Simulation summary

NdNi4Cd (F-43m) by r2SCAN meta-GGA => volume-specific absorption cross-section σ_abs/V of a small sphere in H₂O (400–700 nm) 20 μm²/μm³, volume-specific absorption cross-section σ_abs/V of a small sphere in H₂O (700–1350 nm) 4.0 μm²/μm³